1. extra H atom placed interstitially in amorphous In-Ga-Sn-Zn oxide with In:Ga:Sn:Zn = 2:1:1:2, mean over samples: DD-PBE0 (remark: a learned potential made the glass; the activation energy is too high, to judge by measurements on In-Ga-Zn oxides) long-range migration barrier from the lowest-energy site, charge state +1 1.40 eV
2. interstitial H in a non-crystalline In-Ga-Zn mixed oxide (In:Ga:Zn = 1:3:2 by moles of metal), independent structural model 3 with 168 atoms: HISS (remark: a learned potential made the glass; the activation energy is too high, to judge by measurements) long-range migration barrier from the lowest-energy site, charge state +1 1.70 eV
3. interstitial H in a non-crystalline In-W-Zn mixed oxide (In:W:Zn = 3:1:2 by moles of metal), independent structural model 2 with 155 atoms: HISS (remark: a learned potential made the glass; the activation energy is too high, to judge by measurements on In-Ga-Zn oxides) long-range migration barrier from the lowest-energy site, charge state +1 1.18 eV